First-principles data

Q: What does PET-MAD corrected by r²SCAN, by classical dynamics give for beta-pentalithium aluminate?
A: The Ea for Li diffusion (2% Li-site vacancies, DFT-corrected MLIP-MD) is 0.42 eV, the base-10 logarithm of the lithium tracer diffusivity D* (or its upper bound) at 600 K and 2% vacancies on the Li sublattice, by MD using a DFT-corrected machine-learning potential is -7.16 cm²/s and the log₁₀ of the 600 K Li ionic conductivity σ (Li vacancy fraction 2%, may be an upper limit) is -1.75 log₁₀ of S/cm.